{"formula": "MnP-type palladium monogermanide", "sg": "Pnma", "case": "(011) face", "xc": "learned potential, on a structure that it relaxed and DFT didn't", "machine-learning force field (MLFF) adsorption energy ΔE_ads of H at a geometry relaxed only with the MLFF [eV]": -0.18, "machine-learning force field (MLFF) adsorption energy ΔE_ads of O at a geometry relaxed only with the MLFF [eV]": 1.17, "E_ads(H) − E_ads(O) from an MLIP (MLIP-relaxed structure, no DFT relaxation) [eV]": -1.34}
{"formula": "Mn2Ni3Sn2", "sg": "P-4m2", "case": "(111) face", "xc": "learned potential, on a structure that it relaxed and DFT didn't", "machine-learning force field (MLFF) adsorption energy ΔE_ads of H at a geometry relaxed only with the MLFF [eV]": -0.66}
{"formula": "ErNi2Si2", "sg": "I4/mmm", "case": "(103) face", "xc": "learned potential, on a structure that it relaxed and DFT didn't", "machine-learning force field (MLFF) adsorption energy ΔE_ads of H at a geometry relaxed only with the MLFF [eV]": -0.41, "machine-learning force field (MLFF) adsorption energy ΔE_ads of N at a geometry relaxed only with the MLFF [eV]": -1.11, "E_ads(H) − E_ads(N) from an MLIP (MLIP-relaxed structure, no DFT relaxation) [eV]": 0.70}